First-principles data

| Formula | Symmetry | System | Functional | Remark | Result | measured |
|---|---|---|---|---|---|---|
| amorphous phase of Rh80N20 | - | rapidly cooled from the liquid state | GGA-PBEsol | some light atoms bonded to each other; a learned potential made the glass | min. N–N NN distance 1.20 Å; minimum N–Rh pair distance r_min 1.86 Å; min. Rh–Rh NN distance 2.45 Å | - |
| bare Ru(0001) surface | - | Ni atom (in C3NiO3; bonded to 3 C, and to 3 Ru of the surface) of the adsorbed product of the step Ni(CO)4 → Ni(CO)3* + CO*, 0.99 nm⁻² coverage | RPBE ΔSCF on r2SCAN+rVV10 geometries | not checked against measurements; the product may have lower forms; less sure for a transition metal in a compound | Ni 2p3/2 chemical shift from nickel bonded to 4 C in the free Ni(CO)4 molecule, vacuum-referenced by adding the adsorbate-free surface's work function -4.12 eV | - |
| amorphous SiO2 with 4.1 OH groups/nm² | - | C atom (in C4H11O2Si; bonded to 3 H and C) of the adsorbed product of the step O-Si(nPr)(OMe)2* + H2O → O-Si(nPr)(OH)(OMe)* + MeOH (earlier: Si(nPr)(OMe)3 binds at O-H and loses OMe as MeOH), 0.69 nm⁻² coverage | r2SCAN ΔSCF on r2SCAN+rVV10 geometries | its lab check passed, but had no case like this; one small patch, and a learned potential made the glass; the surface is metastable, as it has a lower form; the product may have lower forms | C 1s binding energy (referenced to the vacuum level of the adsorbate-free surface, calibrated to one measured line) 289.78 eV | - |
| amorphous InGaZnO4 | - | Ga atom (with a share of the trapped electrons; neighbours O at 1.82, 1.95 and 1.95 Å; nearest metal Zn at 2.81 Å; 1.39 Å from the defect) at an O vacancy (charge 0; the missing O was bonded to 2 In, 1 Ga and 1 Zn; nearest metals Ga at 1.4 Å, In at 2.0 Å, Zn at 2.5 Å, In at 2.7 Å and Zn at 3.2 Å) | r²SCAN | such values missed their lab check; a learned potential made the glass | C_Q(⁷¹Ga) -20.4 MHz; quadrupolar asymmetry parameter η_Q 0.14 | - |
| O-covered Ir(111) (0.25 ML, fcc sites, 2×2) | - | Si atom (in Cl3Si; bonded to 3 Cl, and to O of the surface) of reacted SiCl4 (split into Cl3Si (on Ir and O) and Cl (on Ir)), 0.98 nm⁻² coverage | r2SCAN on r2SCAN+rVV10 geometries | other products may be lower | Si Bader charge (ground state) 2.97 e; atoms-in-molecules (AIM) charge on Si with the core vacancy present and its charge counted 2.53 e; Bader electron gain ΔN of the adsorbate in response to core ionization (overestimates the transferred charge) 0.67 | - |
| monoclinic hafnium oxide | - | Mo_i center, charge +2, spin 1, about Ci symmetry, nucleus: O with 4 Hf at 2.18 to 2.44 Å and 1 Mo at 2.37 Å, 2.37 Å from the atom with the most spin, mean of 2 alike | DD-PBE0 on HSE06 geometries | the ground state is unsure | Fermi contact hyperfine coupling a_iso of ¹⁷O 0.78 MHz; ¹⁷O axial hyperfine parameter b with A∥ = a + 2b 1.00 MHz; quadrupolar coupling constant χ of oxygen-17 -3.31 MHz; spin density integrated over the atom's Voronoi cell 0.014 electrons | - |
| V_O defect in amorphous Ga-Zn oxide, Ga/Zn = 1/2 | - | simulation cell of 156 atoms, sample ID 1, Fermi level at the conduction band bottom, energies vs. ½O2 | HSE06 (relaxed in HSE06) | a learned potential made the glass; not checked against measurements | sum of the lowest formation energy and the long-range migration barrier, charge +2 4.52 eV | - |
| amorphous oxide of In and Ga in the atomic ratio 3:1 | - | hydroxyl's H at an O vacancy holding two H (charge +2) | HSE06 on r2SCAN geometries | such values missed their lab check, which had only other elements; a learned potential made the glass; some sites include a lasting rearrangement of the glass | ²H C_Q magnitude (mean of 4 sites) 0.242 MHz; minimum magnitude of the ²H quadrupolar coupling constant C_Q over 4 sites 0.202 MHz; largest absolute ²H quadrupole coupling constant C_Q among 4 sites 0.290 MHz; 1σ scatter of absolute ²H C_Q values over 4 sites 0.040 MHz | - |
| amorphous phase of In-Ga-Zn-O with 2:1:1 cation stoichiometry | - | O atom (bonded to 1 In, 2 Ga and 1 Zn; 2.76 Å from the defect) at an O vacancy holding one H (charge -1; as H on metal; the missing O was bonded to 2 In and 1 Ga; nearest metals In at 1.9 Å, Ga at 2.1 Å, In at 2.3 Å, Zn at 2.7 Å and Zn at 3.2 Å) | HSE06 on r2SCAN geometries | such values missed their lab check; a learned potential made the glass; it may ionize in a larger cell; metals trap two of the electrons, and in HSE06 such forms are almost never as stable as charge +1 | electric quadrupole coupling constant C_Q of the O-17 nucleus -2.79 MHz | - |
| BH3* + Br* → BH2* + HBr* on Mo(110) (6.2 Br/nm² precoverage) | - | surface cell area 1.12 nm² | optB88-vdW//rev-vdW-DF2 | the same calculation in rev-vdW-DF2 missed its lab check on clean surfaces' barriers; the barrier may be too high, as the path starts above the reactants' lowest state | activation energy relative to the separately adsorbed reactants 2.74 eV; E_a,rev (from separately adsorbed products) 0.81 eV | - |
| pristine W(110) | - | reaction HfCp(NMe2)3 → C11H22HfN3* + H* (by C-H scission; HfCp(NMe2)3 = (cyclopentadienyl)tris(dimethylamido)hafnium) at a full inhibitor layer of butylphosphonic acid (bound by BuPO3H2 → PC4H10O3* + ½ H2; 5.4 per nm²), less one molecule per cell,, 1.48 nm² supercell | rev-vdW-DF2//r2SCAN+rVV10 | not checked against measurements; from a constrained structure, not a true saddle; the reference layer relaxed to a lower form | apparent activation energy relative to the separated reactants 5.77 eV; transition-state energy relative to the adsorbed state 6.27 eV; inhibitor-induced shift in transition-state energy (inhibited minus uninhibited surface, each at its best site) 8.44 eV | - |
| Ba3Ir4Ge16 | I4/mmm | r2SCAN structure | HSE06 | - | (ρ₀λ)_a, constant mean free path 21.7 ×10⁻¹⁶ Ω m²; product of bulk resistivity and electron mean free path for current along c, with constant mean free path 29.4 ×10⁻¹⁶ Ω m²; resistivity times electron mean free path (same λ for all states, from the directional mean of the conductivity) 23.7 ×10⁻¹⁶ Ω m² | - |
| the aqueous cleavage of the Si-H bond of Si(BH3⁻)(SiH3)(OH)-H (a cluster model of silicon with boron) by HF | - | 3 further explicit waters, etchant at 1 mol/L, associative path | PBE0-D3(BJ)/SMD//B3LYP-D4 | this method missed its lab check | Gibbs energy change ΔG for forming the prereaction complex from the separated reactants at 25 °C 17.2 kJ/mol; activation free energy ΔG‡ from the isolated reactants to TS1 at 25 °C (H transfer with formation of the Si-F bond) 94.8 kJ/mol; Gibbs free energy of the intermediate (adduct) relative to the separated reactants at 25 °C 91.0 kJ/mol; G_rel of TS2 (Si-H scission, 3 H transfers, T = 25 °C, isolated reactants as zero) 105.6 kJ/mol; relative free energy of the product complex (PC) at 25 °C, with the sum of the isolated reactants set to zero -69.5 kJ/mol | - |
| 4H-silicon carbide | P6_3mc, #186 | Fe_Si center, 4H polytype, charge 0, spin 2, on the hexagonal site of Si, about Cs symmetry, nucleus: Si with 4 C at 1.86 to 1.89 Å, 3.09 Å from the atom with the most spin, the lower in isotropic coupling's size of 2 such | r2SCAN on HSE06 geometries | - | spin density integrated over the atom's Voronoi cell 0.023 electrons | - |
| SnO2(110) (rutile, P4_2/mnm, clean surface) | - | etch step Cl2(g) → Cl (on 1 O) + Cl (on 1 Sn) (Cl2 breaking its Cl-Cl bond), 1.29 nm² surface cell | HSE06-D3(BJ)//r2SCAN+rVV10 | sensitive to the slab's thickness | computed HOMO–LUMO gap of the thin slab before the step, including surface states 2.39 eV; highest occupied level of the slab relative to the vacuum level before reaction -8.66 eV; vacuum-referenced lowest unoccupied eigenvalue of the slab prior to the step -6.28 eV; computed energy gap E_g of the thin slab with its surface states at the transition state 2.41 eV; computed thin-slab band gap including surface states with the products adsorbed 2.24 eV | - |
| H-terminated Si(110) (one H per surface Si atom) | - | etch step (*Si)(*SiH)2Si(OH) + H2O(g) + H2O(g) → (*Si)(*SiH)Si(OH)2 + *SiH2 + H2O(g) (H2O breaking the Si-Si chain bond, with a second H2O as the proton's relay), 1.25 nm² surface cell | HSE06-D3(BJ)//r2SCAN+rVV10 with a ωB97M-V cluster correction | not checked against measurements | combined adsorption energy E_ads of both molecules in the pre-reaction complex (negative if favourable) -0.76 eV; ΔE_rxn with reactants and products at infinite separation 0.04 eV; final-state energy relative to the separated reactants (products still adsorbed) -0.15 eV; energy required to desorb the volatile reaction product 0.18 eV | - |
| amorphous oxide of In and Zn in the atomic ratio 1:3 | - | O atom (bonded to 4 Zn; 3.80 Å from the defect) at interstitial H (charge -1; as a hydroxyl; nearest metals Zn at 2.0 Å, Zn at 2.2 Å, Zn at 2.6 Å, In at 2.6 Å and Zn at 2.7 Å) | LAK on r2SCAN geometries | such values missed their lab check; a learned potential made the glass; it may ionize in a larger cell; metals trap two of the electrons, and in HSE06 such forms are almost never as stable as charge +1 | electric quadrupole coupling constant C_Q of the O-17 nucleus 1.98 MHz | - |
| O dangling bond (backed by one Ge) near the interface of GeO2 on Ge(001) | - | 5.0 Å into the amorphous GeO2 from interface 2, total charge 0, reaction: O-H + H′2 → O-H′ + HH′ | r2SCAN+rVV10 | one path at one site in one model; not checked against measurements | reactant-state energy measured from the neutral passivated site and a gas-phase H2 molecule at infinite separation -0.14 eV; ΔE_TS relative to a lone neutral passivated DB and H2 gas 2.63 eV; energy of the final configuration relative to an isolated uncharged passivated centre and one H2 molecule in vacuum -0.14 eV | - |
| hydroxylated α-Al2O3(0001) (15.3 bridging OH per nm²) with adsorbed SiCl4 | - | adsorbed as the whole molecule, 0.73 per square nanometre | HSE06-D3//r2SCAN+rVV10 | not checked against measurements | electronic adsorption energy ΔE_ads, exothermic negative -0.58 eV | - |
| (111)-oriented CoSi2 with a bare surface ending in the atomic planes Si, Co, Si | - | Sn atom (in C6H18N3Sn; bonded to 3 N, and to Co and 2 Si of the surface) of reacted Sn(NMe2)4 (split into C6H18N3Sn (on Co and Si) and C2H6N (on Si)), 0.91 nm⁻² coverage | PBEsol ΔSCF on r2SCAN+rVV10 geometries | its lab check passed, but had no case like this; its calibration, in a metal, may not carry over; other products may be lower | E_B(Sn 3d5/2) (E_F = 0, calibrated to one experimental line) 485.91 eV | - |
| charge-compensated V-doped polar orthorhombic Hf0.5Zr0.5O2 (Pca2_1) with V on 12.5% and vacancies on 3.12% of the cation sites | - | cell and ions relaxed to zero stress, single Zr14Hf13V4O64 SQS cell | GGA-PBEsol | not checked against measurements | a-axis lattice parameter 5.298 Å; b-axis length 4.988 Å; c 5.050 Å | - |
| an extra Rh atom in amorphous W50Si20N30 | - | relaxed from the largest voids, mean over sites | r²SCAN | a learned potential made the glass | Rh Bader charge in the transition state for the lowest-barrier migration hop -0.79 e; Bader volume of Rh at the transition state of the easiest hop 17.3 Å3; magnetic moment of Rh at the easiest hop's saddle 0.0 Bohr magnetons; closest-atom distance from Rh at the transition state of the lowest-barrier diffusion hop 2.17 Å | - |
| bare Al(111) | - | C atom (bonded to 3 H and Al; one of 2 alike) of intact adsorbed AlMe2Cl, coverage 0.91 per nm² | r2SCAN on r2SCAN+rVV10 geometries | - | C Bader charge (ground state) -0.71 e; atoms-in-molecules (AIM) charge on C with the core vacancy present and its charge counted -1.38 e; Bader electron gain ΔN of the adsorbate in response to core ionization (overestimates the transferred charge) 0.59 | - |
| O on S's site in free-standing monolayer GaS | - | - | rev-vdW-DF2 | such values missed their lab check | (0/1-) charge transition level above the VBM 2.62 eV; (0/1-) charge transition level below the CBM -0.19 eV; vacuum-aligned ε(0/-1) -3.82 eV | - |
| gas-phase reaction Al(CH3CH(CH2)CH3)Cl2 → Al(CH3)Cl2 + CH3CHCH2 | - | - | CCSD(T)//PBE0-D3(BJ) | the same calculation in ωB97M-V missed its lab check on main-group barriers | activation enthalpy at 298 K (one step) 153.3 kJ/mol | - |
| 2H-MoSe2 (P63/mmc) with Nb on 4.17% of the Mo sites (6.7×10²⁰ cm⁻³) | - | bulk layered crystal, periodic array of neutral dopants, at the undoped r2SCAN+rVV10 lattice, no spin-orbit coupling | HSE06 on r2SCAN+rVV10 geometries | not checked against measurements | rigid-band Fermi energy measured downward from the valence band edge of the dopant-free host at matched hole density 0.303 eV; density of states at E_F with the host bands unperturbed and E_F shifted to give the same hole concentration 5e+21 per eV per cm³ | - |
| gas-phase dissociation AlMe2(SiMe3) → AlMe(SiMe3) + CH3 | - | - | r2SCAN-D4//ωB97X-D3(BJ) | not checked against measurements | bond strength (BDE, 0 K) 3.14 eV | - |
| dipolar dissociation (DD) channel e⁻ + AsHI → H⁻ + [AsI]⁺ + e⁻ (gas phase) | - | - | B2GP-PLYP-D3(BJ)//ωB97X-D3(BJ) | not checked against measurements | thermochemical reaction threshold ΔE(0 K) 10.50 eV | - |
| gas-phase ion-pair formation e⁻ + MoCl3(OiPr) → MoCl2(OiPr)⁺ + Cl⁻ + e⁻ | - | - | ωB97M-V//ωB97X-D3(BJ) | not checked against measurements | thermochemical reaction threshold ΔE(0 K) 7.60 eV | - |
| gas-phase dissociation SiCl2(NEt2)⁻ → SiCl(NEt2)⁻ + Cl | - | - | ωB97M-V//ωB97X-D3(BJ) | not checked against measurements | dissociation energy D_0 4.86 eV | - |
| SiH2Cl2/β-Si3N4(0001) adsorption system, bare surface | - | adsorbed as the whole molecule, 0.67 per square nanometre | ωB97M-V//r2SCAN+rVV10 | not checked against measurements; partly dissociated, with a bond stretched by over 18%; the surface is metastable, as it has a lower form; at best metastable, as a reacted form is lower in r2SCAN+rVV10 | electronic adsorption energy ΔE_ads, exothermic negative -3.57 eV | - |
| B2 NiAl | Pm-3m | - | RPA@PBEsol//rev-vdW-DF2 | not checked against measurements; counts from a ferromagnet, for which the RPA is doubtful | formation energy from the elements -0.6 eV/atom | formation enthalpy = -120 kJ/mol (B2) |